With r2SCAN, we obtain for monoclinic Ga2O3 (space group C2/m) (β-gallia-type structure, axes b < c < a, β = 104°, in hydrostatic tension) an elastic modulus under equal triaxial loading (3B = 3 × bulk modulus) of 545 GPa.